DFT results

r2SCAN run on CaF2 (Pnma) finished: strongest Raman line = 246 cm-1, strongest Raman line percent of area = 17, strongest Raman line efficiency = 5.7 ×10⁻⁹ per cm per sr, total Raman efficiency = 34 ×10⁻⁹ per cm per sr, mean electronic permittivity = 2.33 [lab value: CaF2 (Fm-3m): electronic permittivity 2.04]